First-principles data

* Al3FeCo2Ni2 (I4mm): EAM (force field) bulk modulus 117 GPa
* GaAlNP (P3m1), lead substituting for aluminum (3-fold site), 1 out of 8: revPBE+D3(BJ) (remark: doubtful) net spin moment of the cell 0.000 μB, largest spin moment on one atom 0.000 μB
* Mg (Fm-3m), neutral C interstitial, 27-atom cell, from the pure elements: DFT (PBEsol) formation energy 0.88 eV
* Ga3AlP4 (Pmm2), indium substituting for gallium (site 2 of 2), 1 out of 12: DFT (PBEsol) lattice constant a 3.870 Å, lattice constant b 7.735 Å, lattice constant c 5.474 Å, mean distance from the doped site to its 4 nearest neighbours 2.504 Å, change in volume per atom 1.490 %